{"formula": "ThPS", "sg": "P4/nmm, #129", "xc": "r²SCAN", "density [g/cc]": 7.55, "decomposition energy ΔE_d (compound minus competing phases) [meV per atom]": 30, "cohesive energy of the solid [eV atom⁻¹]": 5.86, "total DOS at the Fermi energy [per eV per atom]": 0.31}
{"formula": "CdNiLa", "sg": "Cmcm, #63", "xc": "r²SCAN", "density [g/cc]": 7.63, "decomposition energy ΔE_d (compound minus competing phases) [meV per atom]": 19, "cohesive energy of the solid [eV atom⁻¹]": 3.55, "total DOS at the Fermi energy [per eV per atom]": 0.63}
{"formula": "Mo2Ca2SrBa3O12", "sg": "P-4m2, #115", "xc": "r²SCAN", "density [g/cc]": 5.49, "decomposition energy ΔE_d (compound minus competing phases) [meV per atom]": 18, "cohesive energy of the solid [eV atom⁻¹]": 5.79}
{"formula": "V3CrO6", "sg": "P1, #1", "xc": "r2SCAN+U", "density [g/cc]": 4.98, "decomposition energy ΔE_d (compound minus competing phases) [meV per atom]": 6}
{"formula": "LuCoGa5", "sg": "P4/mmm", "case": "no spin", "xc": "r²SCAN", "density [g/cc]": 8.46, "cohesive energy of the solid [eV atom⁻¹]": 3.75, "total DOS at the Fermi energy [per eV per atom]": 0.254}
{"formula": "mercurous nitrate (HgNO3)", "sg": "P21, #4", "xc": "r2SCAN+rVV10", "density [g/cc]": 5.97, "decomposition energy ΔE_d (compound minus competing phases) [meV per atom]": 25, "cohesive energy of the solid [eV atom⁻¹]": 3.19}
{"formula": "FeSr2H6", "sg": "Fm-3m, #225", "xc": "r²SCAN", "density [g/cc]": 3.88, "decomposition energy ΔE_d (compound minus competing phases) [meV per atom]": -140, "cohesive energy of the solid [eV atom⁻¹]": 3.05}
{"formula": "V4InTe8", "sg": "C2/m, #12", "xc": "r2SCAN+rVV10", "density [g/cc]": 6.34, "decomposition energy ΔE_d (compound minus competing phases) [meV per atom]": 51, "cohesive energy of the solid [eV atom⁻¹]": 3.76, "total DOS at the Fermi energy [per eV per atom]": 0.26}
{"formula": "Al12Fe7", "sg": "P-1, #2", "xc": "r²SCAN", "density [g/cc]": 4.61, "decomposition energy ΔE_d (compound minus competing phases) [meV per atom]": 23, "cohesive energy of the solid [eV atom⁻¹]": 4.22, "total DOS at the Fermi energy [per eV per atom]": 0.38}
{"formula": "CdLi2GeSe4", "sg": "I-4, #82", "xc": "r²SCAN", "density [g/cc]": 4.28, "decomposition energy ΔE_d (compound minus competing phases) [meV per atom]": 5, "cohesive energy of the solid [eV atom⁻¹]": 3.16, "observed": "CdLi2GeSe4 (orthorhombic): density = 4.357 g/cm³ (calculated from X-ray cell)"}
{"formula": "AlBiS3", "sg": "P21/m, #11", "xc": "r2SCAN+rVV10", "density [g/cc]": 4.38, "decomposition energy ΔE_d (compound minus competing phases) [meV per atom]": 67, "cohesive energy of the solid [eV atom⁻¹]": 3.88}
{"formula": "IrMn5", "sg": "Cmmm, #65", "xc": "r²SCAN", "density [g/cc]": 9.20, "decomposition energy ΔE_d (compound minus competing phases) [meV per atom]": 12, "cohesive energy of the solid [eV atom⁻¹]": 4.11, "total DOS at the Fermi energy [per eV per atom]": 0.40}
{"formula": "ordered HgTe0.8S0.2", "sg": "R3m, #160", "xc": "HSE06+D3", "density [g/cc]": 8.10, "decomposition energy ΔE_d (compound minus competing phases) [meV per atom]": 29}
{"formula": "FeAl6", "sg": "Cmcm", "xc": "OFR2", "density [g/cc]": 3.53, "total DOS at the Fermi energy [per eV per atom]": 0.341, "observed": "density = 3.45 g/cm³ (orthorhombic)"}
{"formula": "Ga2Mn", "sg": "P4/mmm, #123", "xc": "r²SCAN", "density [g/cc]": 6.69, "decomposition energy ΔE_d (compound minus competing phases) [meV per atom]": 24, "cohesive energy of the solid [eV atom⁻¹]": 3.12, "total DOS at the Fermi energy [per eV per atom]": 0.37}
{"formula": "Sc2Ba3S6", "sg": "I4/mmm, #139", "xc": "r²SCAN", "density [g/cc]": 3.77, "decomposition energy ΔE_d (compound minus competing phases) [meV per atom]": 43, "cohesive energy of the solid [eV atom⁻¹]": 5.24}